When Cu$_2$MgIn$_2$S$_5$ (space group No. 8) is calculated with DFT-r2SCAN, the magnetic moment is 0.00 μB per atom.